Calculated properties

Task: estimate the r²SCAN with the gap of HSE06, with independent particles result for LiBePS4 (space group I-4).
Answer: maximum principal long-wavelength index of refraction 2.23 and single-oscillator energy E0 7.5 eV

Task: estimate the r²SCAN with the gap of HSE06, with independent particles result for Hf3Zr4GeO16 (space group P1).
Answer: maximum principal long-wavelength index of refraction 2.10 and single-oscillator energy E0 10.1 eV

Q: What does r²SCAN+rVV10 with the gap of HSE06, with independent particles give for InAl3As4 (space group Pmn2_1)?
A: The maximum principal long-wavelength index of refraction is 2.97 and the single-oscillator energy E0 is 4.7 eV.

Task: estimate the r²SCAN with the gap of HSE06, with independent particles result for Ca6N3IBr2 (space group P-3m1).
Answer: maximum principal long-wavelength index of refraction 2.16 and single-oscillator energy E0 6.8 eV

Q: What does r²SCAN with the gap of HSE06, with independent particles give for Li2Mg2S3 (space group Imm2)?
A: The maximum principal long-wavelength index of refraction is 1.96 and the single-oscillator energy E0 is 8.2 eV.

Task: estimate the r²SCAN with the gap of HSE06, with independent particles result for Ca2ThGeMo2O12 (space group I4_1/a).
Answer: maximum principal long-wavelength index of refraction 2.05 and single-oscillator energy E0 8.9 eV

Q: What does r²SCAN with the gap of HSE06, with independent particles give for Lu2ScGaO6 (space group P2_1/c)?
A: The maximum principal long-wavelength index of refraction is 2.02 and the single-oscillator energy E0 is 10.8 eV.

Task: estimate the r²SCAN with the gap of HSE06, with independent particles result for La2ScAlO6 (space group P2_1/c).
Answer: maximum principal long-wavelength index of refraction 2.07 and single-oscillator energy E0 10.0 eV

Q: What does r²SCAN with the gap of HSE06, with independent particles give for Sn3Ge5Si2O20 (space group Cmm2)?
A: The maximum principal long-wavelength index of refraction is 1.95 and the single-oscillator energy E0 is 11.6 eV.

Task: estimate the r²SCAN with the gap of HSE06, with independent particles result for orthorhombic SrSnO3 (space group Pnma).
Answer: maximum principal long-wavelength index of refraction 1.93 and single-oscillator energy E0 9.5 eV

Q: What does r²SCAN with the gap of HSE06, with independent particles give for NaGeB6 (space group Cmce)?
A: The maximum principal long-wavelength index of refraction is 2.75 and the single-oscillator energy E0 is 6.6 eV.

Task: estimate the r²SCAN with the gap of HSE06, with independent particles result for MoSe2 (space group R3m).
Answer: maximum principal long-wavelength index of refraction 3.89 and single-oscillator energy E0 3.7 eV